Computed values

- low-cristobalite SiO2(101) (single-silanol coverage: 4.9 nm⁻²), band of the O-H stretch of OH bonded to Hf (one mode per cell) at the reacting site after the step Hf-O-H* + HfCl4 → Hf-O-HfCl3* + HCl (earlier: HfCl4 binds at O-H and loses Cl as HCl, then H2O replaces the grafted group's Cl with OH, releasing HCl (three times)), 1.6 nm² supercell: GGA-PBEsol (remark: the product may have lower forms) mean length of the stretching bonds 0.969 Å
- otherwise H-covered Si(001)-2×1, band of the Si-Si stretch of SiH3 bonded to Si (one mode per cell) at the reacting site after the step Si2H6(g) → Si2H5* + H* (at the two atoms of one dimer (bare Si and bare Ge)), 2.4 nm² cell: rev-vdW-DF2 (remark: the product may have lower forms) mean length of the stretching bonds 2.347 Å